With r²SCAN, we obtain for a Ga atom occupying a Ge lattice site (Ga_Ge) in MnGe2 [I4/mcm] (1 out of 16) a N(E) within ~0.4 eV of E_F of 0.419 states/eV per atom, a degree of spin polarisation around E_F of -21.17 %, a total spin magnetic moment of the cell of 16.19 μ_B and a largest atomic spin magnetic moment of 2.329 μ_B.

With optB88-vdW, we obtain for a Sb atom occupying a Sn lattice site (Sb_Sn) in IrSn2 [Fm-3m] (1 out of 16) a N(E) within ~0.4 eV of E_F of 0.432 states/eV per atom.

Calculations on Ir5Sn7 [I4mm] with GGA-PBEsol yield a N(E) within ~0.4 eV of E_F of 0.391 states/eV per atom.

Calculations on IrWO5 [Amm2] with HSE03 yield a N(E) within ~0.4 eV of E_F of 0.215 states/eV per atom.

With GGA-PBEsol, we obtain for Ru substituting for Ir in Ba2Ir2BSn2 [C2/m] (1 in 8) a N(E) within ~0.4 eV of E_F of 0.432 states/eV per atom.

Calculations on a neutral W vacancy (site 3 of 3) in Ta5NbW3Ru3 [Pm] (24-atom cell) with vdW-DF3-opt1 (remark: doubtful: the average over energy may be far from the value at the Fermi level itself, and can even change the other way) yield a N(E) within ~0.4 eV of E_F of 0.533 states/eV per atom.

With TM, we obtain for TiCrC [P-62m] a N(E) within ~0.4 eV of E_F of 0.529 states/eV per atom, a degree of spin polarisation around E_F of -47.79 % and a largest atomic spin magnetic moment of 1.216 μ_B.

Calculations on Hf substituting for Zr in Y4ZrSi3 [P-31m] (1 in 4) with HSE yield a N(E) within ~0.4 eV of E_F of 0.479 states/eV per atom.

With mBEEF, we obtain for a Sb atom occupying a Si lattice site (Sb_Si) in Co3Si2 [P-3m1] (1 out of 12) a N(E) within ~0.4 eV of E_F of 0.333 states/eV per atom.

Calculations on Sc3Sn5 [P-62m] with OFR2 yield a N(E) within ~0.4 eV of E_F of 0.738 states/eV per atom.

With r²SCAN+SOC, we obtain for Zr12C6As2PSe3 [P-62m] a N(E) within ~0.4 eV of E_F of 0.357 states/eV per atom and a mixing enthalpy with respect to P-6m2 Zr4C2PSe and P-6m2 Zr4C2AsSe of 2.112 meV atom⁻¹.

Calculations on Zr3Co2Sn3 [P-62m] with TM yield a N(E) within ~0.4 eV of E_F of 0.681 states/eV per atom.

With r²SCAN, we obtain for a neutral Ca vacancy (site 2 of 2) in Ca2IrSi [R3m] (28-atom cell) a N(E) within ~0.4 eV of E_F of 0.694 states/eV per atom.

With HSE, we obtain for a neutral native Pt interstitial (Pt_i) in Pt2Au13 [P-1] (periodic cell with 30 atoms) a N(E) within ~0.4 eV of E_F of 0.262 states/eV per atom.

With HSEsol, we obtain for LaRh2GaGe [I4mm] a N(E) within ~0.4 eV of E_F of 0.376 states/eV per atom.

With HISS, we obtain for Zr3TiIn3Se8 [R-3m] a N(E) within ~0.4 eV of E_F of 0.412 states/eV per atom.